[PW91] distrontium nitride (Sr₂N) (R3̄m), uniaxial strain ε = +1.6% along [0001]: density of states N(E) averaged over approximately E_F ± 0.2 eV = 0.320 states/eV per atom, ⟨v_F⟩ = 4.716 10⁵ m/s, elastic strain energy = 0.828 meV per atom, applied uniaxial stress (σ > 0 for tension) = 0.634 GPa